PbTe2 in Pa-3, (001) surface, 11.4 Å film by HLE16 => ionization potential 5.45 eV
ZrPt2S6 in C2/m, sheet, 1 layer by rVV10 => ionization potential 6.24 eV
tetragonal CsAuC2 in P4/mmm, No. 123, (110) surface, 16.7-Å-thick slab by DFT-r2SCAN => ionization potential 4.56 eV
2H-SnS2 in P-3m1, sheet, 2 layers by r2SCAN+rVV10 => ionization potential 7.07 eV; vs observed: SnS2 (P-3m1): ionisation energy 6.44 eV (single crystal, 300 K, slight surface contamination, possible band bending, XPS)